Calculated properties

bare Ru(0001) slab, tris(acetylacetonato)ruthenium adsorbed, 1.57 nm² surface unit cell, gas-phase pressure of 10 Pa; transition-state theory on r2SCAN+rVV10 (remark: crowded by its periodic images; the adsorbed molecule has a nearly broken bond); log10 of the equilibrium fractional coverage by the intact molecule, ignoring reactions (250 °C): 0.0
clean TiN(100), reaction [C2H5S2]* + MoCl5 → Cl* + [C2H5S2]MoCl4* at a full inhibitor layer of 1,2-ethanedithiol (bound by ethanedithiol → C2H5S2* + ½ H2; 3.4 per nm²), 1.78 nm² surface unit cell, gas-phase pressure of 10 Pa; transition-state theory on r2SCAN+rVV10 (remark: not checked against measurements; its electronic state is in doubt; the adsorbed precursor is ionized, so this holds only at about one per cell; the reference layer relaxed to a lower form; with estimated vibrations); log10 of the prefactor of the reaction from the adsorbed state in s⁻¹ (400 °C): 10.8; log10 of the rate constant of the reaction from the adsorbed state in s⁻¹ (400 °C): 5.4
dried a-SiO$_2$ substrate with strained Si exposed at the surface and free OH at 1.4 groups/nm², reaction O-H* + Hf(MeCp)2Me(OMe) → O-Hf(MeCp)2(OMe)* + CH4 (Hf(MeCp)2Me(OMe) = methoxo(methyl)bis(methylcyclopentadienyl)hafnium), 1.45 nm² periodic slab model; r2SCAN+rVV10 (remark: one patch of a glass that a learned potential made; the slab has a lower form); Bader charge of the reacting O atom at the transition state: -1.51 e; Bader charge of the reacting H atom at the transition state: 0.59 e; Bader charge of the reacting Hf atom at the transition state: 2.33 e; Bader charge of the reacting C atom at the transition state: -0.48 e
OH-terminated amorphous HfO$_2$ (6.7 OH nm⁻²), reaction HfCl4 → HfCl3* + Cl* at a full inhibitor layer of pinacolborane (bound by HBpin + H* → BC6H12O2* + H2; 3.3 per nm²), less one molecule per cell,, 1.19 nm² surface unit cell, gas-phase pressure of 10 Pa; transition-state theory on optB88-vdW//r2SCAN+rVV10 (remark: not checked against measurements; from a constrained structure, not a true saddle; one patch of a glass that a learned potential made; the product can fall back, so it assumes a further step that takes 1 s; the top may be a constrained point on the way into the layer; with estimated vibrations); log10 of the net rate per site in s⁻¹, ignoring competing reactions (150 °C): -0.6; log10 of the net rate per site in s⁻¹, ignoring competing reactions (250 °C): -3.1; log10 of the net rate per site in s⁻¹, ignoring competing reactions (350 °C): -4.7
bare Cu(111) slab, reaction Mn(iPr-amd)2 → Mn(iPr-amd)* + iPr-amd* (Mn(iPr-amd)2 = bis(N,N'-diisopropylacetamidinato)manganese), 1.48 nm² surface unit cell, gas-phase pressure of 10 Pa; transition-state theory on rev-vdW-DF2//r2SCAN+rVV10 (remark: this method missed its lab check on sticking probabilities; crowded by its periodic images; from a constrained structure, not a true saddle; the adsorbed molecule has a nearly broken bond; the product can fall back, so it assumes a further step that takes 1 s; with estimated vibrations); log10 of the net rate per site in s⁻¹, ignoring competing reactions (150 °C): 3.3; log10 of the net rate per site in s⁻¹, ignoring competing reactions (250 °C): 2.0; log10 of the net rate per site in s⁻¹, ignoring competing reactions (350 °C): -1.0; log10 of the net rate per site in s⁻¹, ignoring competing reactions (450 °C): -3.1
bare W(110) slab, WF6 adsorbed, 1.13 nm² periodic slab model; rev-vdW-DF2//r2SCAN+rVV10 (remark: this method missed its lab check on desorption; a lower, reacted state exists); molecular adsorption energy (negative if bound): -1.66 eV
(0001) surface of β-Si$_3$N$_4$ with 6.0 OH and 6.0 NH groups per square nanometre, reaction Ru(C6H6)(chd) → Ru(C6H6)* + chd (Ru(C6H6)(chd) = (benzene)(1,3-cyclohexadiene)ruthenium), 1.50 nm² surface unit cell, gas-phase pressure of 10 Pa; transition-state theory on r2SCAN+rVV10 (remark: this method missed its lab check on sticking probabilities; a higher saddle may lie on the way; a lower path may exist; a structure isn't fully relaxed; the saddle covers only part of the step; the saddle may be that of another motion; the slab has a lower form; with estimated vibrations); log10 of the prefactor of the reaction from the adsorbed state in s⁻¹ (250 °C): 12.6; log10 of the rate constant of the reaction from the adsorbed state in s⁻¹ (250 °C): -23.4
Si(100)-(2×1), with one OH and one H on each dimer, and every OH on the same side of the row, MoCl5 adsorbed, 1.18 nm² cell; r2SCAN+rVV10 (remark: a lower, reacted state exists; includes a surface proton's move); change in the cell's dipole moment on adsorption (positive if its positive end points outward): -0.92 e Å; zero-point correction to the adsorption energy: 0.00 eV; harmonic entropy of adsorption (250 °C, 1 bar): -216 J/(mol K)
bare Mo(110) slab, MoO2Cl2 adsorbed on a full inhibitor layer of tris(dimethylamino)(methyl)silane (bound by SiMe(NMe2)3 → SiC5H15N2* + C2H6N*; 1.3 per nm²), less one molecule per cell,, 1.54 nm² periodic slab model; transition-state theory on r2SCAN+rVV10 (remark: not checked against measurements; with estimated vibrations); Arrhenius activation energy of molecular desorption (400 °C): 5.20 eV; log10 of the prefactor of molecular desorption in s⁻¹ (400 °C): 18.2; log10 of the rate constant of molecular desorption in s⁻¹ (250 °C): -32.0; log10 of the rate constant of molecular desorption in s⁻¹ (400 °C): -20.8; log10 of the rate constant of molecular desorption in s⁻¹ (550 °C): -13.7
OH-terminated amorphous Al$_2$O$_3$ (7.2 OH nm⁻²), reaction O-H* + Si3H8 → O-SiH(SiH3)2* + H2, 1.11 nm² periodic slab model; HSE06-D3(BJ)//r2SCAN+rVV10 (remark: r2SCAN+rVV10 missed its lab check on barriers; a higher saddle may lie on the way; an unconfirmed saddle; includes a surface proton's move; one patch of a glass that a learned potential made; other bonds change too; the slab has a lower form); activation barrier (from the adsorbed state): 1.24 eV